First-principles data

With DFT-r2SCAN, we obtain for the aluminum-vacancy pair (Al_Ga–v_Zn) in InGaZnO₄ (#10) (Ga and Zn ordered in rows, charge -2, atom: Ga with 5 O at 1.87 to 2.02 Å, 3.1 Å from the defect) a Ga Bader charge q (ground state) of 1.93 e and a Ga Bader charge variation ΔQ with respect to the perfect lattice of 0.00 e.
Calculations on the carbon-hydrogen pair (C_O–Hᵢ) in monoclinic Ga₂O₃ (charge -1, on the O site with 3 Ga at 1.84 to 1.94 Å, atom: Ga with 1 C at 1.94 Å and 5 O at 1.97 to 2.19 Å, 1.9 Å from the defect) with DFT-r2SCAN yield a Ga Bader charge q (ground state) of 1.80 e and a Ga Bader charge variation ΔQ with respect to the perfect lattice of -0.20 e.